orthorhombic Au2NiZn in Pmmm was studied in MACE-MPA-0 (machine-learned potential), where its energy of formation equals -0.07 eV/atom.
rhombohedral AlAsGaP in R3m (-3% strain applied along the [0001] axis) was studied in SCAN0, where its calculated smallest direct gap equals 2.745 eV, its energy relative to the unstrained cell equals 9.468 meV/atom and its uniaxial stress, positive in tension equals -4.891 GPa.
orthorhombic ordered AlP0.6As0.4 in Imm2 (at a pressure of 1 GPa) was studied in r2SCAN+D3(BJ), where its calculated band gap equals 1.77 eV.
Within PET-OMat-S (machine-learned potential), Zn2STe in P3m1 (+1.2% biaxial strain in the (11-20) plane) (remark: without LO-TO splitting) is found to have a top optical phonon of 301 cm-1.